Simulation summary

Q: What does r2SCAN with HSE06 band edges give for Li on Ge's site in GeSi3 (P-4m2) (an ordered alloy, in the growth that favours it most, with chemical potentials relative to the elements of -0.6 eV for Li and 0 eV for Ge) (remark: not checked against measurements)?
A: The E_form at the VBM (q = -1) is 4.36 eV and the E_form at the VBM (q = -2) is 5.16 eV.

Q: What does rev-vdW-DF2 give for the reaction SiClF* → SiF* + Cl* on Si-terminated tetragonal WSi2(112)?
A: The transition-state Si–Cl bond length for the bond being broken is 2.30 angstrom, the imaginary frequency of the transition state (magnitude, rigid slab) is 60 cm⁻¹, the net Bader charge of the adsorbate at the transition state is -0.35 e and the ZPE difference between transition state and initial state is -0.02 eV.

Q: What does rev-vdW-DF2 on r2SCAN+rVV10 geometries give for Sr single atom + V_S(top) in free-standing 1T-SnS2 monolayer (remark: not checked against measurements; a trap on the path costs more to leave; the highest hop lies on one face, not in the crossing)?
A: The Ea for penetration of the sheet from above, from the landing site is 0.86 eV and the through-layer migration barrier for an atom landing on the lower face, relative to its landing site is 1.26 eV.

Q: What does DFT-HSE06 give for interstitial phosphorus diffusion in zincblende SiGe (F-43m) (an ordered alloy, path: the lowest for long-range travel, charge -1) (remark: not checked against measurements)?
A: The diffusion barrier is 0.70 eV.